Simulation summary

Compound & Space group & Method & Lowest photon energy with direct absorption coefficient α$_{dir}$ ≥ 1 μm⁻¹ [eV] & Computed optical absorption onset relative to E$_{g}$ [eV] & Lowest photon energy with direct absorption coefficient α$_{dir}$ ≥ 10 μm⁻¹ [eV] & Coefficient of direct absorption for 589 nm light [per μm] & Maximum theoretical PV efficiency for a 0.5-micrometer-thick absorber (direct absorption only) [%] \\
\hline
Rb$_{2}$V$_{3}$Cl$_{8}$ (rubidium vanadium chloride) & #12 & r2SCAN+U+rVV10 shifted to the HSE06 gap & 4.45 & 0.33 & 6.86 & 0.00 & 0.0 \\
Al2 Ce1 La1 O6 & P4/mmm, No. 123 & r2SCAN+U shifted to the HSE06 gap & 5.31 & 2.00 & 6.38 & 0.00 & 0.0 \\